{"formula": "HfZrSe4", "sg": "I-4m2", "case": "(100) surface, 10.5 Å film", "xc": "hybrid DFT (HSE06)", "CBM depth below vacuum [eV]": 5.06}
{"formula": "Al1 Ga2 In1 P4(010)", "sg": "Cm", "case": "5.9 Å thick film", "xc": "DFT (r2SCAN)", "CBM depth below vacuum [eV]": 4.40}
{"formula": "BaPbS2", "sg": "R-3m", "case": "(11-20) surface, 6.5 Å film", "xc": "HSE06@PBE", "CBM depth below vacuum [eV]": 2.75}
{"formula": "Pd2PtSeS5", "case": "sheet", "xc": "DFT (PBE)", "remark": "doubtful", "CBM depth below vacuum [eV]": 4.98}
{"formula": "Al2 As1 P1(11-20)", "sg": "P3m1", "case": "9.9 Å thick film", "xc": "PBE+D2", "CBM depth below vacuum [eV]": 3.89}
{"formula": "CsI (caesium iodide)", "sg": "Fm-3m", "case": "(001) facet, 15.6 Å thick film", "xc": "HSE06+D3(BJ)", "CBM depth below vacuum [eV]": 1.31, "experiment": "CsI (Pm-3m): electron affinity = 0.1 eV"}
{"formula": "GeSc2S4", "sg": "I-4m2", "case": "(100) surface, 7.8 Å film", "xc": "DFT (PBE)", "CBM depth below vacuum [eV]": 3.99}
{"formula": "Al1 Ga3 In2 N6(10-10)", "sg": "P31m", "case": "9.9 Å thick film", "xc": "PBE+D3(BJ)", "CBM depth below vacuum [eV]": 4.16}